First-principles data

Al₃InMg₂O₈ [C2/m], neutral vacancy on the Al sublattice (6-fold site), 28-atom supercell, elemental reference states; MS0 (remark: doubtful: it includes the strain energy of another functional's geometry); formation enthalpy 11.47 eV
PdTa2Te6 [C2/m], neutral Te vacancy (site 1 of 3), 27-atom cell, from the pure elements; rVV10; formation enthalpy 2.34 eV
Al₄InSc₃N₈ [Cm], neutral In-on-Sc antisite defect (site 3 of 3), 32-atom supercell, elemental reference states; DFT (r2SCAN); formation enthalpy 4.93 eV
GaTl₂YI₆ [R3], neutral Y-on-Tl antisite defect (site 1 of 2), 30-atom supercell, elemental reference states; DFT (PBEsol); formation enthalpy 0.08 eV
NbTaP₂ [Pc], neutral Nb interstitial, 32-atom supercell, elemental reference states; PET-MAD-S 1.6 (machine-learned potential) (remark: doubtful: a label or description may not fit the structure that was computed); formation enthalpy 6.54 eV
Pd₁₃Pt₂ [P1̄], neutral vacancy on the Pd sublattice (site 6 of 7), supercell size: 30 atoms, chemical potential limit: Pd-rich; DFT-LDA (remark: doubtful: it includes the strain energy of another functional's geometry); formation enthalpy 1.94 eV
GaTi₃C [Cmmm], neutral Ti-on-Ga antisite defect, 30-atom supercell, elemental reference states; DFT (r2SCAN); formation enthalpy 1.28 eV
Ge₅Si [P2/m], neutral Si interstitial, supercell size: 72 atoms, chemical potential limit: Si-rich; DFT (r2SCAN) (remark: doubtful); formation enthalpy 4.27 eV
Ti₃ZrC₂ [P3̄m1], neutral vacancy on the Zr sublattice, 36-atom supercell, elemental reference states; DFT (PBEsol); formation enthalpy 5.00 eV
NiPtNb₂ [I4/mmm], neutral Nb-on-Ni antisite defect, 36-atom supercell, elemental reference states; PET-OMat-S (machine-learned potential); formation enthalpy 1.24 eV
AgCo₄Se₈ [I4̄m2], neutral vacancy on the Se sublattice (3-fold site), 26-atom supercell, elemental reference states; MACE-MPA-0 (machine-learned potential); formation enthalpy 1.67 eV
AlNi₄Ge [Pmc2₁], neutral vacancy on the Ni sublattice (next to 3 Al, 2 Ge and 8 Ni), 24-atom supercell, elemental reference states; SevenNet-0 (machine-learned potential); formation enthalpy 0.77 eV
AlFeSi [I4mm], neutral vacancy on the Al sublattice, 27-atom supercell, elemental reference states; TM (remark: doubtful: it includes the strain energy of another functional's geometry); formation enthalpy 1.15 eV
RhCu7 [Fm-3m], neutral Rh-on-Cu antisite (next to 12 Cu), 32-atom cell, Rh-rich; hybrid DFT (HSE06) (remark: doubtful: it includes the strain energy of another functional's geometry); formation enthalpy 0.52 eV
Ti4V3C2N5 [P-1], neutral Ti vacancy (site 1 of 2), 28-atom cell, from the pure elements; r2SCAN+D3(BJ); formation enthalpy 4.09 eV
Ag₄CaP₂ [Cmmm], neutral vacancy on the P sublattice, 35-atom supercell, elemental reference states; DFT (PBEsol); formation enthalpy 0.84 eV
AlGa₃InP₅ [P1], neutral vacancy on the In sublattice, 40-atom supercell, elemental reference states; DFT-LDA (remark: doubtful: it includes the strain energy of another functional's geometry); formation enthalpy 4.16 eV
Ba3ZrRu2O9 [P63/mmc], neutral Ba vacancy (site 2 of 2), 30-atom cell, from the pure elements; LAK (remark: doubtful: it includes the strain energy of another functional's geometry); formation enthalpy 7.09 eV
SiGe [R3m], neutral Si-on-Ge antisite defect (site 4 of 8), supercell size: 48 atoms, chemical potential limit: Si-rich; DFT-LDA (remark: doubtful: it includes the strain energy of another functional's geometry); formation enthalpy 0.04 eV
Mo₃WS₄Te₄ [Cm], neutral W-on-Te antisite defect (site 1 of 4), 24-atom supercell, elemental reference states; rVV10; formation enthalpy 4.11 eV
Rb2Li2ZrTe4 [C2], neutral Li-on-Zr antisite, 36-atom cell, from the pure elements; DFT (PBEsol); formation enthalpy 2.39 eV
NiWTi₂ [Fm3̄m], neutral vacancy on the Ti sublattice, 32-atom supercell, elemental reference states; DFT (PBEsol); formation enthalpy 4.11 eV
Rh₄YLa₂Sb₃ [P4̄m2], neutral vacancy on the Rh sublattice (site 2 of 3), 30-atom supercell, elemental reference states; DFT (r2SCAN); formation enthalpy 0.89 eV
Al₃B₂P₃As₂ [R3m], neutral As-on-Al antisite defect (next to 3 As and 1 P), 70-atom supercell, elemental reference states; hybrid DFT (HSE06) (remark: doubtful: it includes the strain energy of another functional's geometry); formation enthalpy 2.43 eV